DFT-r2SCAN predicts that BaPt2P2 (I4/mmm, tetragonal) has an electrons per atom (filled shells, Ba 5p) of 6.0, a band centre from the Fermi level (filled shells, Ba 5p) of -13.50 eV, an electrons per atom (filled shells, Pt 5d) of 8.9, a band centre from the Fermi level (filled shells, Pt 5d) of -4.03 eV, an electrons per atom (filled shells, P 3p) of 3.8 and a band centre from the Fermi level (filled shells, P 3p) of -4.32 eV.

DFT-r2SCAN predicts that Sc4RuIr3 (I4/mmm, tetragonal) has a resistivity times mean free path along worst axis of 16.0 ×10⁻¹⁶ Ω m².